Cd(OH)Cl (P63mc), (10-10) surface, ending in half a plane of O2H2 over CdCl, from the bulk band edges
functional: DFT-HSE06
electron affinity: 4.35 eV

Th2N2Te (I4/mmm), (103) surface, ending in N over Th2Te, from the bulk band edges
functional: DFT-HSE06
electron affinity: 2.22 eV

strontium aluminum oxide (Sr2Al6O11) (Pnnm), (001) slab, 2 O (out of AlO4) termination above Al2O2, from the bulk band edges
functional: DFT-r2SCAN
electron affinity: 1.97 eV

Ba7ZrB6O18(11-20) slab (R-3), half a plane of Ba2O2 termination above Ba, from the bulk band edges
functional: DFT-HSE06
electron affinity: -1.15 eV

Ga2MnBa4S6F4(001) slab (Cmce), half a plane of F termination above Ga, from the bulk band edges
functional: DFT-HSE06
electron affinity: 1.96 eV

BaZnC2N4(001) slab (Pbca), N termination above C, from the bulk band edges
functional: DFT-HSE06
electron affinity: 1.76 eV

Pd2OCl2(101) slab (I41/amd), Cl termination above Pd, from the bulk band edges
functional: DFT-r2SCAN
electron affinity: 5.58 eV

double perovskite ScCa2SbO6(10-1) slab, O termination above O and O, from the bulk band edges
functional: DFT-r2SCAN
electron affinity: 2.09 eV

VCu3Te3Se(11-20) slab (R3m), half a plane of Cu2Te2 termination above CuVTeSe, from the bulk band edges
functional: DFT-r2SCAN
electron affinity: 3.71 eV

AgBaAsS3(001) slab (C2/m), Ba termination above AsS2, from the bulk band edges
functional: r2SCAN+rVV10
electron affinity: 3.08 eV

Cs2S2O6(11-20) slab (P63mc), O termination above CsSO, from the bulk band edges
functional: DFT-HSE06
electron affinity: 0.77 eV

calcium tantalum nitride (Ca2TaN3) (Cmc21), (110) slab, N termination above CaTaN, from the bulk band edges
functional: DFT-HSE06
electron affinity: 0.47 eV